Cu$_4$Zn$_5$ (I4/mmm, tetragonal), Cd substitutional on Zn (next to 6 Cu and 6 Zn), 1 in 15
functional: DFT (LDA)
density of states within about 0.4 eV of the Fermi energy: 0.234 states/eV per atom

CCoZr (P$\bar{6}$2m, hexagonal), (10$\bar{1}$0) surface plane, 15.4 Å film
functional: DFT-r2SCAN
average nearest-neighbor distance: 2.247 Å
slab thickness between the outermost nuclei: 14.71 Å
shortest interatomic distance: 2.087 Å

Co$_3$NiPt$_4$ (I4/mmm, tetragonal)
functional: DFT-r2SCAN
density of states within about 0.2 eV of the Fermi energy: 0.775 states/eV per atom
spin polarization near the Fermi level: -60.02 %
maximum atom-resolved spin moment: 2.198 μB

BeHgS$_2$ (P$\bar{4}$m2, tetragonal), B substitutional on Be, 1 in 8
functional: DFT-PBEsol
substitution energy: 2.99 eV

MnRh2Ga4 (P4/mmm), neutral Ga-on-Rh antisite (site 1 of 2), 28-atom cell
functional: DFT-r2SCAN
density of states within about 0.4 eV of the Fermi energy: 0.370 states/eV per atom
total spin moment m$_s$ of the cell: 0.004 μB
maximum atom-resolved spin moment: 3.631 μB

SrCoGe2O6 (C2/c), (001) surface, 10.5 Å film
functional: DFT-HSE06
ionization potential: 6.22 eV

Cd$_3$MgSSe$_3$ (Cm, monoclinic), (0 1 0) surface plane, 10.6 Å film
functional: DFT-PBEsol
surface formation energy: 0.35 J/m²

Mn$_2$PbSc$_2$Si (Imma, orthorhombic)
functional: DFT-r2SCAN
density of states within about 0.4 eV of the Fermi energy: 0.550 states/eV per atom
spin polarization near the Fermi level: -33.22 %
G$_H$: 53.35 GPa
VRH Young's modulus: 132.0 GPa
maximum atom-resolved spin moment: 3.943 μB
mixing energy relative to ScMnPb and ScMnSi in the P4/nmm structure: 69.94 meV per atom